Simulation summary

Task: estimate the band alignment (HSE06, as a correction to r2SCAN) result for a (110) slab of BWO in Aea2, no. 41 (remark: a learned potential puts a cut that couldn't be used 0.12 J/m² lower).
Answer: barrier height for electron injection from InP (HSE06) 1.02 eV, valence-band discontinuity ΔEv seen by holes from InP (HSE06 hybrid functional) 1.17 eV and HSE06 limiting barrier height from InP at the most stable surface 1.02 eV

Q: What does band alignment (HSE06, as a correction to r2SCAN+rVV10) give for a (110) slab of zircon-type scandium vanadate in I41/amd, no. 141 (atoms: as cut, against: InP)?
A: The barrier height for electron injection from InP (HSE06) is -0.45 eV, the valence-band discontinuity ΔEv seen by holes from InP (HSE06 hybrid functional) is 3.20 eV and the lower of the HSE06 electron and hole injection barriers from InP is -0.45 eV.